Computed values

| Formula | Symmetry | Functional | Result |
|---|---|---|---|
| In8As | I4/mmm, no. 139 | r2SCAN | n(In 5s) per atom summed over filled states 1.3; occupied In 5s band centre relative to E_F -4.56 eV; n(In 5p) per atom summed over filled states 1.7; occupied In 5p band centre relative to E_F -3.69 eV; n(As 4s) per atom summed over filled states 1.8; occupied As 4s band centre relative to E_F -10.28 eV |
| BaZn(SeO3)2 | P21/c, no. 14 | r2SCAN | ∂E_g/∂p -91.9 meV/GPa; theoretical dE_g/d ln V 2.76 eV; theoretical direct-gap volume deformation potential a_V 3.19 eV; bulk modulus B 30.0 GPa |